First-principles data

formula & space group & method & result \\
\hline
hexagonal ZnNiHf & P-62m, No. 189 & r2SCAN & perceptual lightness L* 80; CIE 1976 a* coordinate -1; CIELAB b* -1; chroma C* 2 \\
tetragonal FeWV & P4/nmm, No. 129 & r2SCAN & reflectance dip wavelength 630 nm; reflectivity at the bottom of the spectral dip 55 % \\
tetragonal AuAg2Pd & P4/mmm, No. 123 & r2SCAN & R at λ = 450 nm 47 %; R at λ = 550 nm 59 %; R at λ = 633 nm 66 %; R at λ = 650 nm 66 % \\
BaGaSn & P3m1 & r2SCAN & Ga quadrupolar coupling magnitude 3.94 MHz; maximum gallium nuclear quadrupole resonance (NQR) frequency 1.97 MHz; main component V_zz of the EFG tensor at Sn -4.90 ×10²¹ V/m²; Sn quadrupolar asymmetry parameter η_Q 0.00 \\
monoclinic MoErB3 & P21/m, No. 11 & r2SCAN & average atomic basin volume of erbium from Bader analysis 14.5 Å³; average atomic basin volume of molybdenum from Bader analysis 14.2 Å³; average atomic basin volume of boron from Bader analysis 9.2 Å³ \\
HgO2 & Pbca & r2SCAN+rVV10 & B/G 4.99; P-wave velocity V_P 3.04 km s⁻¹; S-wave velocity V_S 1.21 km s⁻¹; Debye-averaged speed of sound 1.37 km s⁻¹; characteristic Debye temperature Θ 167 K; minimum phonon thermal conductivity 0.51 W/m-K \\
orthorhombic PbH2F4 & Fddd, No. 70 & r2SCAN & d_NN(H–F) 1.14 Å; d_NN(Pb–F) 2.55 Å \\
rhombohedral ordered PbSe0.5S0.5 & R-3m, No. 166 & r2SCAN+rVV10 & main component V_zz of the EFG tensor at Pb -0.116 ×10²¹ V/m²; Pb quadrupolar asymmetry parameter η_Q 0.00; main component V_zz of the EFG tensor at Se 1.86 ×10²¹ V/m²; Se quadrupolar asymmetry parameter η_Q 0.00; main component V_zz of the EFG tensor at S -0.81 ×10²¹ V/m²; S quadrupolar asymmetry parameter η_Q 0.00 \\
tetragonal GaRhBa & P4/nmm, No. 129 & r2SCAN+rVV10 & average atomic basin volume of barium from Bader analysis 32.6 Å³; average atomic basin volume of rhodium from Bader analysis 20.9 Å³; average atomic basin volume of gallium from Bader analysis 25.5 Å³ \\
rhombohedral potassium hexafluororuthenate(V) & R-3m, No. 166 & r2SCAN & V/N 14.9 Å3/atom \\
cubic Ga4Ni4Sr3 & I-43m, No. 217 & r2SCAN & imaginary part of the interband dielectric function at 3 eV 8.7; imaginary part of the interband dielectric function at 5 eV 5.9 \\
orthorhombic PtRhLa2Si4 & Amm2, No. 38 & r2SCAN & La 5d orbital occupancy per atom 2.3; occupied La 5d band centre relative to E_F -2.79 eV; La 4f orbital occupancy per atom 0.2; occupied La 4f band centre relative to E_F -2.19 eV; Rh 4d orbital occupancy per atom 8.4; occupied Rh 4d band centre relative to E_F -3.20 eV \\
K2CeInCl8 & P2/m & r2SCAN+U shifted to the HSE06 gap & long-wavelength index of refraction 1.62; electronic part of the relative permittivity (ε_el) 2.63; index of refraction at 589 nm 1.64; optical birefringence (λ → ∞) 0.064; birefringence at a wavelength of 589 nm 0.069; reciprocal dispersive power 45 \\
NbCuSi & I4/mmm & r2SCAN & imaginary part of the interband dielectric function at 3 eV 17; imaginary part of the interband dielectric function at 5 eV 9.8 \\
orthorhombic Zn2RbAsH2 & Cmcm, No. 63 & HSE06 & computed lowest direct bandgap 2.81 eV; computed energy gap including spin-orbit interaction 2.60 eV \\
triclinic C11H18Cl2N4OZn & P-1, No. 2 & r2SCAN+rVV10 shifted to the HSE06 gap & refractive index at 589 nm in a direction 45° from the b axis 1.63; refractive index at 589 nm at 39° to the c axis 1.71; n(589 nm) nearly ⊥ bc 1.79 \\
orthorhombic IrHoGe & Pnma, No. 62 & r2SCAN & imaginary part of the interband dielectric function at 3 eV 14; imaginary part of the interband dielectric function at 5 eV 9.6 \\
Pd2Te3 & R-3c & r2SCAN+rVV10 & volume-specific absorption cross-section σ_abs/V of a small sphere in H₂O (400–700 nm) 18 μm²/μm³; volume-specific absorption cross-section σ_abs/V of a small sphere in H₂O (700–1350 nm) 5.4 μm²/μm³ \\
Ba2Mg2Ga & C2/c & r2SCAN & R at λ = 450 nm 55 %; R at λ = 550 nm 55 %; R at λ = 633 nm 55 %; R at λ = 650 nm 55 % \\
orthorhombic In2Ir2B & Immm, No. 71 & r2SCAN & elastic constant C11 268 GPa; elastic constant C12 94.7 GPa; elastic constant C13 131 GPa; elastic constant C22 324 GPa; elastic constant C23 89.1 GPa; elastic constant C33 258 GPa \\
trigonal Al8Sc3Ca & P3m1, No. 156 & r2SCAN & main component V_zz of the EFG tensor at Ca -0.42 ×10²¹ V/m²; Ca quadrupolar asymmetry parameter η_Q 0.00; Ca quadrupolar coupling magnitude 0.416 MHz; maximum calcium nuclear quadrupole resonance (NQR) frequency 0.089 MHz \\
Ca4Sb6O19 & I23 & r2SCAN & G 49.1 GPa; modulus of elasticity 128 GPa; Poisson ratio 0.31; crystal density 5.02 g cm⁻³; bulk modulus 111 GPa; universal anisotropic index 1.7 \\
Cm5Tc2O12 & C2/m & r2SCAN & computed bandgap 0.19 eV \\
orthorhombic BiAgCa2S4 & Fmm2, No. 42 & r2SCAN & electron effective mass m* 0.26 m_e \\
monoclinic Sc2TbRb3Se6 & C2/m, No. 12 & r2SCAN+rVV10 & electron DOS effective mass 1.6 m_e; effective density of states at the conduction band edge at 300 K 5e+19 per cm³; energy distance from the lowest conduction band to the next 0.22 eV; valence-band hole effective mass 0.66 m_e; density of states effective mass of holes 1.3 m_e; VB effective density of states at 300 K 3.8e+19 per cm³ \\
tetragonal Al2RhFe & P4/mmm, No. 123 & r2SCAN & d_NN(Rh–Al) 2.56 Å; d_NN(Fe–Al) 2.57 Å \\
tetragonal TiZr2HfN & P4/mmm, No. 123 & r2SCAN & volume-specific absorption cross-section σ_abs/V of a small sphere in H₂O (400–700 nm) 15 μm²/μm³; volume-specific absorption cross-section σ_abs/V of a small sphere in H₂O (700–1350 nm) 5.7 μm²/μm³ \\
Ca2Sc2Bi2P & I4/mmm & r2SCAN+rVV10 & orbital-resolved DOS at E_F for Ca 3d (eV⁻¹ per Ca atom) 0.37; orbital-resolved DOS at E_F for Sc 3d (eV⁻¹ per Sc atom) 1.41; orbital-resolved DOS at E_F for Bi 6s (eV⁻¹ per Bi atom) 0.010; orbital-resolved DOS at E_F for Bi 6p (eV⁻¹ per Bi atom) 0.059; orbital-resolved DOS at E_F for P 3p (eV⁻¹ per P atom) 0.077 \\
monoclinic Cr2Na2SbS6 & C2/m, No. 12 & r2SCAN & Cr-projected spin moment magnitude from a calculation with spin-orbit coupling 2.68 μ_B; net spin moment with SOC 5.00 μB per formula unit \\
orthorhombic Tl5Nd3 & Cmcm, No. 63 & r2SCAN & density of states at the Fermi level with spin-orbit coupling 0.50 per eV per atom \\
orthorhombic PdCuBiS3 & P212121, No. 19 & r2SCAN & m*_h,b 1.0 m_e; effective mass of holes in the c direction 1.4 m_e; hole eff. mass (a direction) 1.8 m_e \\
orthorhombic RhCa2Sr & Pnma, No. 62 & r2SCAN & Ca quadrupolar coupling magnitude 2.66 MHz; maximum calcium nuclear quadrupole resonance (NQR) frequency 0.564 MHz; main component V_zz of the EFG tensor at Rh 3.91 ×10²¹ V/m²; Rh quadrupolar asymmetry parameter η_Q 0.24 \\